Calculated properties

With DSH, we obtain for CsI4Li2Rb [Imm2] ((100) in-plane biaxial strain of +1%) a theoretical band-gap energy of 6.3 eV.
Calculations on BNi2 [I4/mcm] (P = 8 GPa) with LAK yield a theoretical band-gap energy of 0.0 eV. Experiment gives BNi2 (I4/mcm) at ambient pressure a band gap of 0 eV (metallic, no gap).